First-principles data

Neutral Au_Pd in PdAu2Ag5 (space group Pbam, No. 55) (32-atom supercell) was studied in HSE, where its density of states within about 0.4 eV of the Fermi energy equals 0.248 states/eV per atom.
Within r2SCAN+SOC, neutral V_Pt in Pt2Pd3 (space group I4/mmm, No. 139) (Pd-rich environment, 25 atoms per supercell) (remark: doubtful: it includes the strain energy of another functional's geometry) is found to have a defect formation energy of 1.1 eV.
Within GGA-PBEsol, the (11-20) surface plane of La2Rh (space group R-3m, No. 166) (8.5 Å thin film) is found to have a surface formation energy of 1.0 J/m².
The (11-20) surface plane of corundum-type divanadium trioxide (4.8 Å thin film) was studied in HISS (remark: doubtful: it includes the strain energy of another functional's geometry), where its surface formation energy equals 1.8 J/m².
Within HISS, a neutral Ta-on-W antisite (next to 1 S and 5 Se) in TaW3S3Se5 (space group Cm) (24-atom cell) is found to have a density of states within about 0.4 eV of the Fermi energy of 0.315 states/eV per atom.
Within GGA-PBEsol, vanadium substituting for titanium in ScTi2Fe3 (space group P4/mmm, No. 123) (substituted fraction x = 1/8) is found to have a substitution energy E_sub of 0.2 eV.
Within GGA-PBEsol, the (11-20) surface of Nb4GeC2Sb (space group P-6m2) (8.2 Å film) is found to have a workfunction of 4.0 eV.
The (11-20) surface plane of ordered Mg0.25Hg0.25Zn0.5Te (space group P3m1, No. 156) (6.6 Å thin film) was studied in HSE, where its surface formation energy equals 0.2 J/m².